{"compound": "Ti2Pd5Cu", "space_group": "I4/mmm", "system": "on the lattice of Mn2Pd5Cu", "method": "GAM", "total magnetic moment per atom [μB/atom]": 0.16}
{"compound": "Rb4MoS4", "space_group": "P-43m", "system": "+2.4% shear strain between [110] and [001]", "method": "WC", "total magnetic moment per atom [μB/atom]": 0.22}
{"compound": "MnAgCuAl", "space_group": "F-43m", "system": "(001)-plane biaxial strain: +2%", "method": "hybrid DFT (HSE06)", "total magnetic moment per atom [μB/atom]": 1.05}
{"compound": "Co2NiPd3", "space_group": "P3m1", "method": "MGGAC", "total magnetic moment per atom [μB/atom]": 0.94}
{"compound": "Sr₃RuO₆", "space_group": "C2/m", "system": "-1% uniaxial strain parallel to [100]", "method": "DFT (r2SCAN)", "total magnetic moment per atom [μB/atom]": 0.20}
{"compound": "Ni4In", "space_group": "Imma", "method": "DFT (r2SCAN)", "total magnetic moment per atom [μB/atom]": 0.31}
{"compound": "Ba₂RuFeO₆", "space_group": "Fm-3m", "system": "-1.5% uniaxial strain parallel to [111]", "method": "DFT (PBEsol)", "total magnetic moment per atom [μB/atom]": 0.66}
{"compound": "Fe6PtPd", "space_group": "Fm-3m", "system": "+1.5% uniaxial strain along [001], other dimensions held", "method": "MS2", "total magnetic moment per atom [μB/atom]": 2.24}